Calculated properties

With GGA-PBE, we obtain for LaYCo4P4 (C2/m) ((001)-plane biaxial strain: -2%) a density of states within about 0.2 eV of the Fermi level of 0.458 states/eV per atom, a spin polarisation near the Fermi level of -0.87 %, a largest spin moment on one atom of 0.720 μB and a mean in-plane stress, positive in tension of -6.067 GPa.